First-principles data

r²SCAN run on As1 Li2 O4 Tl1 in I-42m finished: electron effective mass m* = 0.78 m_e
PBEsol run on Ba1 N2 Ti1 in P4/nmm (remark: doubtful) finished: electron effective mass m* = 0.22 m_e
PBEsol run on CdSnGeO4 in Pmc21 (remark: doubtful) finished: electron effective mass m* = 0.67 m_e
r²SCAN run on Ca1 I1 N1 Sr1 in P-6m2 finished: electron effective mass m* = 0.67 m_e